First-principles data

HISS predicts that F added to a threefold-coordinated C atom (bonded to three Si) near the interface of SiO2 with the polar surfaces of 4H-SiC (model 2) (1.0 Å deep in 4H-SiC, interface 2, C-face (000-1) 4H-SiC/SiO2) (remark: one site in one model; shallow levels aren't counted; a lower structure may be missing) has a charge state stable throughout the bandgap of 4H-SiC of 0.00 e.